First-principles data

The (100) surface of Pb3S2Se (space group Immm) (8.4 Å film) was studied in LDA, where its E$_{vac}$ − E$_{CBM}$ equals 3.69 eV.